First-principles data

## RbRaF6 in Pm-3, #200, ε = +2% along [001], all other strain components zero
r²SCAN results
density of states within about 0.2 eV of the Fermi level: 1.408 states/eV per atom
energy relative to the unstrained cell: 1.159 meV/atom
uniaxial stress, positive in tension: 0.844 GPa

## Pd2PtAg in P4/mmm, #123
N12 results
bulk modulus: 173 GPa